Calculated properties

crystal; space group; case; functional; remark; formation energy E_f [eV]
trigonal Ca3Ni2Sb4Zn2; P-3m1; neutral point defect Va_{Sb} (4-fold site), supercell size: 33 atoms, reference: pure elements; PET-OMat-S (machine-learned potential); -; 1.4
tetragonal Al5MoTi2; P4/mmm; neutral point defect Va_{Mo}, supercell size: 32 atoms, reference: pure elements; rev-vdW-DF2; doubtful: it includes the strain energy of another functional's geometry; 0.6